Computed values

| Compound | System | Method | Remark | Result |
|---|---|---|---|---|
| Pca2_1 ZrO₂ (001) slab in vacuum (6 cation layers) | polar along c, 1×2 in-plane supercell, 2 ion pairs adsorbed (OH⁻ on the positive side, H⁺ on the negative side), 2 substitutional aluminum on zirconium sites and 1 oxygen vacancy per 53 Å² supercell, dopants in the cation plane nearest the positive polar surface | one-shot HSE06 on r2SCAN+rVV10 orbitals and geometries | not checked against measurements; includes a lasting rearrangement of the host | dopant solution energy with corundum Al2O3 and monoclinic ZrO₂ as reservoirs 0.213 eV per Al |
| t-HfO₂ (101) slab in vacuum (P42/nmc, 6 cation layers) | indexed on a 3.6 × 3.6 × 5.2 Å cell, bare, doped with 1 Al for Hf and 1 F for O per 45 Å² cell, dopants in the second cation layer | r2SCAN on r2SCAN+rVV10 geometries | not checked against measurements; the doped film is only metastable | solution energy (taking up corundum and HF and giving off monoclinic HfO2 and H2O) -0.321 eV per Al; change in E_vac(dopant side) − E_vac(far side) due to doping -0.60 eV |